Computed values

BEEF-vdW run on BaHfK2SSe3 (P1, #1) finished: volume = 34.7 Å³/atom
r2SCAN+D4 run on CaCsH4Rb (I4mm, #107), +4.5% shear strain between [100] and [001] finished: lowest optical phonon at the zone centre (negative if imaginary) = 54.62 cm⁻¹, mean electronic relative permittivity = 2.928, long-wavelength refractive index (mean over directions) = 1.711
HSE06 run on Bi2Ga2STe5 (R3m) (remark: doubtful: it includes the strain energy of another functional's geometry) finished: energy of formation = -0.21 eV/atom
rVV10 run on MoS5Se5Ti4 (P3m1, #156) finished: bulk modulus = 42 GPa